DFT results

1. TiBr₂ (titanium bromide) in C2/m, 2D sheet, 4-layer slab: r²SCAN+D3(BJ) ionization energy 4.45 eV